| formula | symmetry | system | functional | remark | result |
|---|---|---|---|---|---|
| chlorine at the coincidence-lattice interface of molybdenum (110) with the (0001) face of β-phase Si3N4 | - | most compressed Mo site, solute density 1/1.05 nm⁻², coincidence cell 15:2, twist 19.5°, ε(Si3N4) = 3.6%, 1.5% | DFT-r2SCAN | not checked against measurements; an idealized interface, with no sites tried inside the Si3N4 | solute segregation energy, referenced to a substitutional site in bulk Mo (negative values favour segregation) -1.62 eV |
| gas-phase silyl group transfer between MoF6 and SiH4 producing Mo(SiH3)F5 and HF | - | - | ωB97M-V//ωB97X-D3(BJ) | not checked against measurements | reaction enthalpy ΔH_r (298 K) 70.3 kJ mol⁻¹; Gibbs free energy of reaction at 100 °C and 1 bar 60.9 kJ mol⁻¹; Gibbs free energy of reaction at 200 °C and 1 bar 58.3 kJ mol⁻¹; Gibbs free energy of reaction at 300 °C and 1 bar 55.5 kJ mol⁻¹; Gibbs free energy of reaction at 400 °C and 1 bar 52.6 kJ mol⁻¹ |
| MoOCl4(a) → MoCl4(a) + O(a) on the Mo(321) surface with a preadsorbed oxygen density of 10.8 atoms/nm² | - | lateral cell area: 1.11 nm² | RPBE//rev-vdW-DF2 | the layer rearranges into a higher form than its reference, and a lower one may exist; the barrier may be far too high, as the top wasn't joined to the reactant; no saddle, as the path falls straight to the products | apparent barrier along the proposed path, referenced to the gas-phase reactant -0.31 eV |
| low-density amorphous structure of InGaZnO4 at 4.75 grams per cubic centimetre | - | 24 In atoms, undefected host, quenched structure no. 7 | DFT-r2SCAN | not checked against measurements; a learned potential made the glass | standard deviation of the initial-state In 1s core-level shift across atoms 0.30 eV; lowest initial-state In 1s BE shift relative to the site average -0.83 eV; highest In 1s binding energy shift from the atoms' average in the initial-state approximation 0.52 eV |
| InP | - | phosphorus-site vacancy (V_{P}), charge +2, spin 1/2, about C3v symmetry, nucleus: P with 4 In at 2.51 to 2.59 Å, 5.05 Å from the atom with the most spin, mean of 3 alike | DFT-HSE06 | this charge is never the stable one; the isotropic part lacks core polarization | isotropic ³¹P hyperfine coupling constant 3.65 MHz; dipolar ³¹P hyperfine coupling T (A∥ = A_iso + 2T) 5.27 MHz |
| trigonal MoNiP8 | No. 163 | r2SCAN-relaxed structure | r²SCAN + Boltzmann transport with a constant mean free path | this method missed its lab check; the mean Hall coefficient's sign depends on the scattering that is assumed; the bands' parts of the mean Hall coefficient nearly cancel, so unequal scattering could change even its sign | initial slope dρ_H/dB of the ordinary Hall resistivity for B ∥ a at 295 K (negative if electron-like) 6.15 ×10⁻¹⁰ m³/C; ordinary Hall resistivity per unit field ρ_H/B at 295 K for weak B along c (negative for electron-like conduction) 15.1 ×10⁻¹⁰ m³/C; ordinary Hall coefficient R_0 in the weak-field limit at 295 K, averaged over directions (negative for electron-like carriers) 9.13 ×10⁻¹⁰ m³/C |
| disordered RuO2 layer on Ru(0001), with 3.8 OH per nm² (a model of ruthenium's native oxide) | - | reaction Ru(tmm)(CO)3 → C7H5O3Ru* + H* (by C-H scission; Ru(tmm)(CO)3 = tricarbonyl(trimethylenemethane)ruthenium), 1.57 nm² cell | r²SCAN+rVV10 | this method missed its lab check on barriers; includes a change of the surface's moments; one patch of a glass that a learned potential made; the adsorbed molecule has a nearly broken bond | activation barrier relative to the adsorbed state 1.45 eV |
| wurtzite GaN with Sc on 4.17% of the cation sites | - | stress-free, one quasi-random Ga46Sc2N48 cell, single domain | DFT (LDA) | the same calculation in r2SCAN+rVV10 missed its lab check | piezoelectric modulus d33 3.3 pm/V; piezoelectric modulus d31 -1.7 pm/V; piezoelectric modulus d15 -3.5 pm/V; d33,f with in-plane substrate clamping, along c 2.33 pm/V |
| polar orthorhombic (Pca21) HfO2 | - | (001) film at +2% biaxial strain, lowest unconstrained path found for polarization reversal in 32 formula units | r²SCAN+rVV10 | - | volume per cation at the transition state 34.47 Å3; computed band-gap energy (at the transition state) 5.1 eV |
| cubic Ta | No. 229 | hydrogen interstitial (H_{i}) | DFT-r2SCAN | not checked against measurements | ΔE_f relative to the most stable H site 0.00 eV |
| electron-induced heterolysis Al(NCO)2 → Al(NCO)⁺ + NCO⁻ in the gas phase | - | - | CCSD(T)//ωB97X-D3(BJ) | not checked against measurements | reaction threshold energy from thermochemistry at 0 K 8.76 eV |
| He–Sb pair (neutral atoms, isolated) | - | state: lowest found, energy reference: free atoms | scalar-relativistic ωB97M-V | not checked against measurements | energy relative to the separated atoms at R = 0.1 Å 6847.8 eV; energy relative to the separated atoms at R = 0.125 Å 4729.6 eV; energy relative to the separated atoms at R = 0.15 Å 3449.8 eV; energy relative to the separated atoms at R = 0.2 Å 2057.9 eV; energy relative to the separated atoms at R = 0.25 Å 1331.9 eV; energy relative to the separated atoms at R = 0.3 Å 892.7 eV |
| gas-phase ion-pair formation e⁻ + Ni(CNMe) → Ni⁺ + CNMe⁻ (as loosely held pieces) + e⁻ | - | CNMe: methyl isocyanide | PBE0-D3(BJ)//ωB97X-D3(BJ) | not checked against measurements | reaction threshold energy from thermochemistry at 0 K 9.47 eV |
| first transition state for cleavage of the Si–O bond in the SiO2 cluster model Si(OH)3-OSiH3 by HF2⁻ in aqueous solution | - | no further explicit waters, etchant at 1 mol/L, associative path; at this point: Si-F forms | B3LYP-D4/C-PCM | - | Si(central)–O(leaving) bond length 1.669 Å; imaginary frequency magnitude 156 cm⁻¹; forming Si–F bond distance 2.201 Å; angle between the incoming and leaving groups at the reaction center 178 ° |
| W(110) with 0.9×10¹⁴ cm⁻² O adsorbed on the terrace | - | etch step *WO2 + *O → WO3(g) (the W is an adatom, and takes O from the terrace), A = 1.13 nm² per surface cell | rev-vdW-DF2//r²SCAN+rVV10 | not checked against measurements; a higher saddle may lie on the way | activation barrier 1.14 eV; E_a,rev (from the adsorbed products) 0.26 eV; effective activation energy E_a,eff (largest uphill climb from any state to a later one, desorption included) 6.75 eV |
| amorphous Ta2O5 with 4.7 OH per 100 Å² of surface | - | reaction [C2H3O2]* + MoO2Cl2 → Cl* + [C2H3O2]MoO2Cl* at a full inhibitor layer of acetic acid (bound by AcOH + OH* → C2H3O2* + H2O; 3.9 per nm²), less one molecule per cell,, surface cell area 1.27 nm², p = 10 Pa | transition-state theory on ωB97M-V//r²SCAN+rVV10 | not checked against measurements; one patch of a glass that a learned potential made; the slab has a lower form; with estimated vibrations | log10 of the rate constant from the adsorbed state in s⁻¹ at 400 °C 7.8 |
| Ru(0001) with adsorbed CHCHCCHCHO | - | - | r²SCAN+rVV10//rev-vdW-DF2 | the same calculation in rev-vdW-DF2 missed its lab check | formation energy referenced to gas-phase CH4, H2O and H2 4.61 eV |
| orthorhombic YIrSn | No. 62 | relaxed using the r2SCAN functional, b the shortest axis and c the longest | PBEsol + Boltzmann transport with a constant relaxation time | the same calculation in r2SCAN missed its lab check on Hall coefficients for a constant mean free path; a component's sign depends on the scattering that is assumed; so anisotropic that a polycrystal's value can lie far from the mean | initial slope dρ_H/dB of the ordinary Hall resistivity for B ∥ a at 295 K (negative if electron-like) 7.22 ×10⁻¹⁰ m³/C; ordinary Hall effect (OHE) coefficient in a weak b-axis magnetic field at 295 K (negative for electrons) 2.97 ×10⁻¹⁰ m³/C; ordinary Hall resistivity per unit field ρ_H/B at 295 K for weak B along c (negative for electron-like conduction) 2.61 ×10⁻¹⁰ m³/C; ordinary Hall coefficient R_0 in the weak-field limit at 295 K, averaged over directions (negative for electron-like carriers) 4.27 ×10⁻¹⁰ m³/C |
| NH3 attack on a Si(OH)F2-OSiH3 cluster representing SiO2 with Si–O bond rupture in aqueous medium | - | 3 added explicit waters, c(etchant) = 1 mol/L, along the associative path | r²SCAN-D4/SMD//B3LYP-D4 | this method missed its lab check; the change with temperature is unreliable | log10 of the Eyring rate constant per bond (s⁻¹) at 80 °C and 1 M etchant 2.2 |
| β-Si3N4 | P63/m | C on Si's site, charge -3, spin 1/2, about C1 symmetry, nucleus: Si with 4 N at 1.72 to 1.77 Å, 2.92 Å from the atom with the most spin | DD-PBE0 on HSE06 geometries | this charge is never the stable one | Voronoi atomic spin population ρ 0.015 electrons |
| a-InGaZnO (In:Ga:Zn = 5:1:6) | - | O atom (neighbours Zn at 1.90 Å (which has 3 O), Zn at 2.00 Å (4 O), In at 2.05 Å (4 O); 2.77 Å from the defect) at an O vacancy holding one H (charge 0; as H on metal; the missing O was bonded to 1 In and 3 Zn; nearest metals Zn at 1.9 Å, Zn at 2.0 Å, In at 2.2 Å, Zn at 2.2 Å and Zn at 3.1 Å) | DFT-r2SCAN | a learned potential made the glass; it may ionize in a larger cell; this form is never the stable one in HSE06 | N_s↑ − N_s↓ in the atom's PAW sphere 0.006 electrons; p spin population ρ_p inside the atom's PAW sphere 0.017 electrons |
| the gas-phase ion-pair formation e⁻ + GeH2Et → GeH2⁻ + C2H5⁺ + e⁻ | - | - | ωB97M-V//ωB97X-D3(BJ) | not checked against measurements | reaction threshold energy from thermochemistry at 0 K 8.91 eV |
| gas-phase reaction Zn(tBu)2 → ZnH(tBu) + Me2C=CH2 | - | - | PBE0-D3(BJ) | not checked against measurements | ΔrH(298 K) 79.3 kJ mol⁻¹; reaction entropy at 298 K and 1 bar 166 J/(mol K) |
| tetragonal MoSi2 | No. 139 | C11b structure, equibiaxial tension in the (001) plane, out-of-plane stress relaxed | RPBE | not checked against measurements | ideal biaxial tensile strength σ_id (first peak in true stress) 31.3 GPa; in-plane equibiaxial strain ΔL/L_0 at the stress peak 14 % |